First-principles data

amorphous Ga-Zn oxide (Ga:Zn = 1:1), Zn atom (bonded to 3 O; to 4 O without the defect; 2.62 Å from the defect) at an O vacancy (charge +2; the missing O was bonded to 2 Ga and 2 Zn; nearest metals Ga at 2.5 Å, Zn at 2.6 Å, Zn at 3.0 Å, Ga at 3.1 Å and Zn at 3.1 Å) / HSE06 on r2SCAN geometries (remark: such values missed their lab check; a learned potential made the glass) / C_Q(⁶⁷Zn) 52.2 MHz
reaction CuCl* + Zn* → ZnCl* + Cu* on Cu(111) / RPBE//rev-vdW-DF2 (remark: this method puts whole depositions too far uphill) / ΔE of reaction with adsorbates at infinite separation -0.47 eV
Ge–Zr pair (neutral atoms, isolated), lowest electronic state found, head-on collision, vs. center-of-mass energy / scalar-relativistic ωB97M-V (remark: not checked against measurements) / closest-approach distance at 1000 eV 0.615 Å / closest-approach distance at 3000 eV 0.4354 Å
hexagonal Ti in P6$_3$/mmc, No. 194, B interstitial, in equilibrium with B$_2$H$_6$ and H$_2$ at 1 bar each, compound phases excluded / RPBE on rescaled r2SCAN geometries (remark: the same calculation in r2SCAN missed its lab check on heats of solution; beyond the dilute limit, so only a formal value) / log10 of the boron solubility (atoms per host atom) at 100 °C 10.2 / log10 of the boron solubility (atoms per host atom) at 400 °C 8.0 / log10 of the boron solubility (atoms per host atom) at 800 °C 7.0
fcc Ir in Fm-3m, vanadium (V, which isn't a vacancy) on Ir's site next to a vacancy of Ir, in the lowest form on its migration path / r²SCAN (remark: a rival form or path lies close; the same calculation in PBEsol missed its lab check) / lowest principal elastic dipole moment (positive sign: defect expands the lattice) -16.2 eV / intermediate principal elastic dipole component (sign convention: positive = expansive) -16.2 eV / largest eigenvalue of the defect force-dipole tensor (positive when the defect expands the lattice) -15.5 eV
SiO2 on Si3N4 (model 2), N atom (bonded to 3 Si at 1.73 to 1.78 Å; 6.6 Å into the amorphous Si3N4 from the interface) in a stack / r2SCAN ΔSCF on HSE06 geometries (remark: atoms' shifts narrowly missed their lab check; one small model of the interface) / N 1s core-electron binding energy shift (ΔCEBE), with the a-Si$_3$N$_4$ interior average set to zero -0.28 eV
tetragonal MoSi$_2$ in I4/mmm, No. 139, C11b phase, under uniaxial compressive stress along [001] / r²SCAN (remark: past the first instability in r2SCAN) / stiffness of the softest long-wavelength acoustic mode at 18% compressive strain 27.6 GPa / stiffness of the softest long-wavelength acoustic mode at 20% compressive strain -53.1 GPa / stiffness of the softest long-wavelength acoustic mode at 30% compressive strain -298.6 GPa
bixbyite In2O3 in Ia-3, Zn on In's site next to interstitial H, charge +1, spin 1/2, on the In site with 6 O at a mean 2.19 Å, about C1 symmetry, nucleus: H with 1 O at 0.98 Å, part of the defect, 5.14 Å from the atom with the most spin / HSE06 / ¹H isotropic hyperfine coupling constant -0.07 MHz / axial component b of the ¹H hyperfine tensor (with A∥ = a + 2b) 0.55 MHz / Voronoi spin population of the atom 0.000 electrons